Computed values

amorphous InGaZnO4, O atom (bonded to 2 In and 2 Ga; 3.22 Å from the defect) at interstitial H (charge +1; as a hydroxyl; nearest metals Zn at 2.2 Å, In at 2.6 Å, Ga at 2.7 Å, In at 2.8 Å and Ga at 2.9 Å)
functional: HSE06 on r2SCAN geometries
remark: such values missed their lab check; a learned potential made the glass
quadrupole coupling C_Q of ¹⁷O: 3.34 MHz

amorphous phase of In-Ga-Zn-O with 2:1:1 cation stoichiometry, O atom (bonded to 2 In and 1 Ga; 3.24 Å from the defect) at an O vacancy (charge 0; the missing O was bonded to 2 In and 1 Ga; nearest metals In at 1.6 Å, In at 1.8 Å, In at 2.7 Å, Ga at 2.8 Å and Ga at 3.4 Å)
functional: HSE06 on r2SCAN geometries
remark: such values missed their lab check; a learned potential made the glass
quadrupole coupling C_Q of ¹⁷O: 5.96 MHz

amorphous phase of In-Ga-Zn-O with 1:1:2 cation stoichiometry, O atom (bonded to 1 In and 3 Zn; 2.69 Å from the defect) at an O vacancy holding two H (charge 0; as two H on metals; the missing O was bonded to 1 In and 3 Zn; nearest metals Zn at 1.8 Å, In at 2.1 Å, Zn at 2.1 Å, Zn at 2.6 Å and Zn at 3.5 Å)
functional: LAK on r2SCAN geometries
remark: such values missed their lab check; a learned potential made the glass
quadrupole coupling C_Q of ¹⁷O: -1.33 MHz

amorphous phase of In-Ga-Zn-O with 1:2:1 cation stoichiometry, O atom (bonded to 2 In and 2 Ga at 2.04 to 2.19 Å), pristine structure from quench run 2
functional: r2SCAN with semicore states
remark: such values missed their lab check; a learned potential made the glass
quadrupole coupling C_Q of ¹⁷O: -2.29 MHz

amorphous phase of In-Ga-Zn-O with 2:1:3 cation stoichiometry, O atom (bonded to 2 In and 2 Zn; 1.81 Å from the defect) at interstitial H (charge +1; as a hydroxyl; nearest metals Zn at 2.3 Å, In at 2.3 Å, Zn at 2.4 Å, Ga at 2.7 Å and Zn at 3.0 Å)
functional: HSE06 on r2SCAN geometries
remark: such values missed their lab check; a learned potential made the glass
quadrupole coupling C_Q of ¹⁷O: 2.50 MHz

amorphous phase of In-Ga-Zn-O with 1:1:4 cation stoichiometry, O atom (bonded to 3 Zn; 3.20 Å from the defect) at an O vacancy holding one H (charge +1; as H on metal; the missing O was bonded to 1 In and 3 Zn; nearest metals Zn at 1.7 Å, Zn at 1.9 Å, In at 2.2 Å, Zn at 2.5 Å and Ga at 3.6 Å)
functional: DFT-r2SCAN
remark: such values missed their lab check; a learned potential made the glass
quadrupole coupling C_Q of ¹⁷O: 4.35 MHz
field-gradient asymmetry η: 0.28

amorphous In2O3, O atom (bonded to 4 In at 2.10 to 2.29 Å), defect-free, quenched sample 2
functional: r2SCAN with semicore states
remark: such values missed their lab check; a learned potential made the glass; the sign means little, as η is near 1
quadrupole coupling C_Q of ¹⁷O: 2.06 MHz

amorphous phase of In-Ga-Zn-O with 1:3:2 cation stoichiometry, O atom (bonded to 1 In, 2 Ga and 1 Zn at 1.93 to 2.21 Å), pristine structure from quench run 3
functional: HSE06 on r2SCAN geometries
remark: such values missed their lab check; a learned potential made the glass; the sign means little, as η is near 1
quadrupole coupling C_Q of ¹⁷O: -2.87 MHz

amorphous phase of In-Ga-Zn-O with 10:1:1 cation stoichiometry, O atom (bonded to 2 In and 2 Zn; 3.14 Å from the defect) at an O vacancy holding two H (charge 0; as two H on metals; the missing O was bonded to 2 In, 1 Ga and 1 Zn; nearest metals Ga at 2.2 Å, Zn at 2.2 Å, In at 2.2 Å, In at 2.3 Å and In at 3.6 Å)
functional: HSE06 on r2SCAN geometries
remark: such values missed their lab check; a learned potential made the glass
quadrupole coupling C_Q of ¹⁷O: 3.04 MHz

amorphous In-Ga-Zn oxide (In:Ga:Zn = 2:2:1), O atom (bonded to 1 In, 1 Ga and 1 Zn; 3.90 Å from the defect) at interstitial H (charge +1; as a hydroxyl; nearest metals In at 2.3 Å, In at 2.6 Å, In at 2.7 Å, In at 2.7 Å and Ga at 3.0 Å)
functional: LAK on r2SCAN geometries
remark: such values missed their lab check; a learned potential made the glass; includes a lasting rearrangement of the glass
quadrupole coupling C_Q of ¹⁷O: 3.73 MHz

amorphous Ga-Zn oxide (Ga:Zn = 1:2), O atom (bonded to 1 Ga and 3 Zn; 2.95 Å from the defect) at interstitial H (charge -1; as H on metal; nearest metals Zn at 1.6 Å, Zn at 1.7 Å, Zn at 2.9 Å, Ga at 3.0 Å and Zn at 3.2 Å)
functional: LAK on r2SCAN geometries
remark: such values missed their lab check; a learned potential made the glass; usually not the lowest form at this charge
quadrupole coupling C_Q of ¹⁷O: -1.64 MHz

amorphous indium-gallium oxide (1:2 In:Ga), O atom (bonded to 2 In and 2 Ga; 3.08 Å from the defect) at an O vacancy holding one H (charge +1; as H on metal; the missing O was bonded to 2 In and 1 Ga; nearest metals Ga at 1.9 Å, In at 2.2 Å, In at 2.4 Å, Ga at 3.0 Å and Ga at 3.4 Å)
functional: HSE06 on r2SCAN geometries
remark: such values missed their lab check; a learned potential made the glass
quadrupole coupling C_Q of ¹⁷O: -2.29 MHz

amorphous phase of In-Ga-Zn-O with 3:1:2 cation stoichiometry, O atom (bonded to 1 In and 3 Zn; 3.23 Å from the defect) at an O vacancy (charge 0; the missing O was bonded to 3 In and 1 Zn; nearest metals Zn at 1.6 Å, In at 1.9 Å, In at 2.5 Å, In at 2.9 Å and In at 3.1 Å)
functional: DFT-r2SCAN
remark: such values missed their lab check; a learned potential made the glass; it may ionize in a larger cell
quadrupole coupling C_Q of ¹⁷O: 1.91 MHz
field-gradient asymmetry η: 0.86

amorphous phase of In-Ga-Zn-O with 4:2:3 cation stoichiometry, O atom (bonded to 2 In, 1 Ga and 1 Zn; 3.40 Å from the defect) at interstitial H (charge -1; as H on metal; nearest metals In at 1.7 Å, In at 2.1 Å, Zn at 2.9 Å, Ga at 3.0 Å and In at 3.1 Å)
functional: DFT-r2SCAN
remark: such values missed their lab check; a learned potential made the glass; usually not the lowest form at this charge
quadrupole coupling C_Q of ¹⁷O: -2.46 MHz
field-gradient asymmetry η: 0.74

amorphous indium-zinc oxide (5:1 In:Zn), O atom (bonded to 4 In; to 5 In without the defect; 3.59 Å from the defect) at an O vacancy (charge +2; the missing O was bonded to 3 In and 1 Zn; nearest metals Zn at 2.5 Å, In at 2.6 Å, In at 2.7 Å, In at 2.7 Å and In at 3.0 Å)
functional: HSE06 on r2SCAN geometries
remark: such values missed their lab check; a learned potential made the glass
quadrupole coupling C_Q of ¹⁷O: -1.93 MHz

amorphous Ga2O3, O atom (bonded to 3 Ga; 2.83 Å from the defect) at an O vacancy (charge 0; the missing O was bonded to 3 Ga; nearest metals Ga at 1.3 Å, Ga at 1.7 Å, Ga at 3.0 Å, Ga at 3.2 Å and Ga at 3.3 Å)
functional: HSE06 on r2SCAN geometries
remark: such values missed their lab check; a learned potential made the glass; includes a lasting rearrangement of the glass; the sign means little, as η is near 1
quadrupole coupling C_Q of ¹⁷O: -4.64 MHz